Simulation summary

Crystal, System, Method, Interatomic distance between bonded Cl and P atoms [Å]
gaseous phosphorus trichloride (PCl3), "Cl atom (bonded to P; one of 3 alike), isolated molecule", r2SCAN+rVV10, 2.06